Calculations on cubic Ti6PtIn (Pm-3, cubic) with MACE-MPA-0 (machine-learned potential) yield a V/N of 16.7 A^3/atom.
With PET-MAD-S 1.6 (machine-learned potential), we obtain for cubic AuSnSb (P2_13, cubic) a V/N of 24.9 A^3/atom.
Calculations on monoclinic Sn5OSe4 (C2/m, monoclinic) (at 3 GPa) with DFT-PBEsol yield a V/N of 22.8 A^3/atom.
With r2SCAN+D3(BJ)-ATM, we obtain for rhombohedral Lu2SnSe (R-3m, rhombohedral) a V/N of 25.2 A^3/atom.